A substitutional tellurium impurity at the bromine site (site 2 of 2) in monoclinic KTl2Br3 in C2/m (1 out of 15) was studied in r2SCAN, where its substitution energy E_sub equals 2.56 eV.
A substitutional scandium impurity at the tantalum site in rock salt TaC in Fm-3m (1 out of 27) was studied in PET-OMat-S (machine-learned potential), where its substitution energy E_sub equals -1.03 eV.
A substitutional fluorine impurity at the carbon site (site 1 of 3) in rhombohedral Ti3MoC3N in R3m (1 out of 12) was studied in HSE06, where its substitution energy E_sub equals -2.29 eV.
Within GAM, a substitutional arsenic impurity at the tellurium site (site 3 of 3) in a sheet of Sb4STe5 (1 out of 10) (remark: doubtful) is found to have a substitution energy E_sub of 0.99 eV.
A lead substitutional in α-Sn (1 out of 32) was studied in LDA+SOC (remark: doubtful: it includes the strain energy of another functional's geometry), where its substitution energy E_sub equals 0.41 eV.
A substitutional tin impurity at the antimony site in orthorhombic Sr2CdAsSb in Cmc21 (1 out of 6) was studied in LDA (remark: doubtful: it includes the strain energy of another functional's geometry), where its substitution energy E_sub equals 1.18 eV.
Within HSE06, a substitutional copper impurity at the zinc site in monoclinic CsAuZnTe2 in C2/m (1 out of 6) (remark: doubtful: it includes the strain energy of another functional's geometry) is found to have a substitution energy E_sub of 1.52 eV.
Within SevenNet-l3i5+D3(BJ) (machine-learned potential), a substitutional selenium impurity at the boron site in chalcopyrite CuBS2 (1 out of 10) (remark: doubtful) is found to have a substitution energy E_sub of 2.62 eV.
Ca substituting for W in triclinic CuWO4 in P-1 (1 in 4) was studied in SOGGA (remark: not the ground state; doubtful: it includes the strain energy of another functional's geometry), where its substitution energy E_sub equals 4.58 eV.
A substitutional chromium impurity at the manganese site in tetragonal CsLiMnTe2 in I-4m2 (1 out of 5) was studied in HSE06 (remark: not the ground state), where its substitution energy E_sub equals 0.90 eV.
Ir substituting for Si (site 1 of 3) in Mg9Si5 in P63/m (1 in 10) was studied in HSE06, where its substitution energy E_sub equals 0.31 eV.
Hg substituting for Ga (site 2 of 3) in MnGa in R-3m (1 in 13) was studied in HSE06 (remark: doubtful: it includes the strain energy of another functional's geometry), where its substitution energy E_sub equals 0.00 eV.